Formula; Case; Theory; Remark; Initial-state ΔBE(O 1s) vs. the O mean in the defect-free film [eV]; O 1s binding energy shift in the initial-state approximation, relative to the same atom without the defect [eV]
amorphous InGaZnO4 quenched at 3 K/ps; "O atom (bonded to 2 In and 1 Zn; 3.92 Å from the defect) at an O vacancy holding one H (charge -1; as H on metal; the missing O was bonded to 2 In and 1 Zn; nearest metals Zn at 1.4 Å, Ga at 1.5 Å, In at 2.4 Å, Zn at 2.9 Å and Zn at 3.5 Å)"; r²SCAN; "not checked against measurements; a learned potential made the glass; metals trap two of the electrons, and in HSE06 such forms are almost never as stable as charge +1; without the cell's charged background, about 0.2 eV higher per unit of positive charge; with the core hole its sign may differ"; -0.65; -0.01